r²SCAN run on ScBaO2F in P4/mmm finished: electrons per atom (filled shells, F 2p) = 5.6, band centre from the valence band top (filled shells, F 2p) = -6.09 eV
r2SCAN+rVV10 run on C14H8Br2 in C2/c finished: nearest neighbours (C–H) = 1.08 Å, nearest neighbours (C–C) = 1.36 Å, nearest neighbours (C–Br) = 1.89 Å
r²SCAN run on MgRh2IrC in P4/mmm finished: calculated band gap = 0.00 eV
r²SCAN run on Ba3Ag4Ge4 in Immm finished: colour CIELAB (L*) = 70, colour CIELAB (a*) = 5, colour CIELAB (b*) = 1, colour CIELAB (C*) = 5
r2SCAN with spin–orbit coupling run on CrMgY2O6 in P-1 finished: magnetic anisotropy constant = 0.029 MJ/m³, magnetic anisotropy energy = 0.020 meV per magnetic atom
r2SCAN+rVV10 run on Rb2TcCl5F in I4mm finished: mean electron effective mass = 28.00 m_e
r²SCAN run on V6C3N in R3 finished: states at the Fermi level = 0.70 per eV per atom
r2SCAN+U run on Tl2HgUBr6 in P1 finished: electrons per atom (filled shells, U 5f) = 2.8, band centre from the valence band top (filled shells, U 5f) = -0.76 eV, electrons per atom (filled shells, Br 4p) = 5.3, band centre from the valence band top (filled shells, Br 4p) = -1.88 eV
HSE06 run on ZnMgLiF6 in P42nm finished: calculated least direct gap = 0.84 eV
r²SCAN run on Ga5Cu2Mg4 in P2/m finished: states at the Fermi level per eV per atom of its element (Cu 3d) = 0.060, states at the Fermi level per eV per atom of its element (Ga 4s) = 0.089, states at the Fermi level per eV per atom of its element (Ga 4p) = 0.36
r²SCAN run on Mn6VGe in P4/mmm finished: wavelength (dip in reflectance) = 500 nm, reflectance (dip in reflectance) = 41 %
r²SCAN run on Ni21B6Sb2 in Fm-3m finished: plasma frequency = 2.33 eV, rms Fermi velocity = 1.81 ×10⁵ m/s, resistivity times mean free path = 18.6 ×10⁻¹⁶ Ω m², spin polarisation of current = -13 %
r²SCAN run on K2CaMg5Si8O24H2 in C2 finished: formation energy = -2.91 eV/atom
r²SCAN run on LaPd3Ge in Cmcm finished: unscreened plasma energy of free electrons = 3.63 eV, least unscreened plasma energy over polarisations = 2.88 eV, lowest plasmon = 10.25 eV, plasmonic quality −ε1/ε2 at 633 nm = 0.10, sunlight absorbed by an opaque piece = 44 %, daylight through a 10 nm film = 29 %
r2SCAN+rVV10 run on MnCe2Tl2Se6 in C2/m finished: calculated least direct gap = 0.54 eV, calculated band gap with spin-orbit coupling = 0.48 eV
r2SCAN+rVV10 run on GaSr3O in Pm-3m finished: net magnetic moment = 0.00 μB/atom
r2SCAN+rVV10 run on C14H20O2 in P-1 finished: formation energy = -0.23 eV/atom
r2SCAN+U run on Li3Fe2(AsO4)3 in P21/c finished: net magnetic moment = 0.00 μB/atom
r2SCAN+rVV10 run on Co2VTe3 in P21/m finished: largest spin moment within a sphere = 1.80 μB
r²SCAN run on LaCsSiO4 in P21/m finished: distance to the next valence band = 0.00 eV
r²SCAN run on Al2Au8Nb in C2/m finished: electrons per atom (filled shells, Nb 4d) = 4.4, band centre from the Fermi level (filled shells, Nb 4d) = -2.34 eV, electrons per atom (filled shells, Au 5d) = 9.7, band centre from the Fermi level (filled shells, Au 5d) = -4.97 eV, electrons per atom (filled shells, Al 3p) = 2.4, band centre from the Fermi level (filled shells, Al 3p) = -4.63 eV
r2SCAN+U run on Pu2YF11 in Ibam finished: sizes of spin moments (with spin-orbit coupling, Pu) = 3.35 μB
r²SCAN run on IrV2Ti in Ama2 finished: mean Bader charge (Ti) = 1.19 e, mean Bader charge (V) = 0.69 e, mean Bader charge (Ir) = -2.57 e
r²SCAN run on V4Ga2C in Fd-3m finished: calculated band gap = 0.00 eV
r²SCAN run on CuFeS4 in P2/m finished: unscreened plasma energy of free electrons = 2.42 eV, least unscreened plasma energy over polarisations = 2.16 eV, sunlight absorbed by an opaque piece = 62 %, daylight through a 10 nm film = 43 %, width of hyperbolic range = 0.00 eV, mean interband ε2 from 800 to 2500 nm = 13
r²SCAN run on La2PdO2 in I4/mmm finished: distance to the next valence band = 1.17 eV
r²SCAN run on beta1-Mg3Nd finished: electrons per atom (filled shells, Nd 5d) = 3.4, band centre from the Fermi level (filled shells, Nd 5d) = -1.44 eV
r²SCAN run on Rh2Zn in C2/m finished: electrons per atom (filled shells, Rh 4d) = 8.4, band centre from the Fermi level (filled shells, Rh 4d) = -2.72 eV, electrons per atom (filled shells, Zn 3d) = 10, band centre from the Fermi level (filled shells, Zn 3d) = -7.16 eV
r²SCAN run on Ni4Pt3 in Immm finished: electrons per atom (filled shells, Ni 3d) = 8.7, band centre from the Fermi level (filled shells, Ni 3d) = -2.09 eV, electrons per atom (filled shells, Pt 5d) = 9.0, band centre from the Fermi level (filled shells, Pt 5d) = -3.80 eV
r2SCAN+rVV10 run on Ce3LiRb4Se8 in R-3m finished: spin polarisation of current = 100 %
r²SCAN run on Al5Ag7La in Imm2 finished: bulk modulus = 96 GPa
r²SCAN run on ordered Cs0.5Rb0.5C in Pnma finished: hole mass (along b) = 1.9 m_e, hole mass (along a) = 4.3 m_e, hole mass (along c) = 16 m_e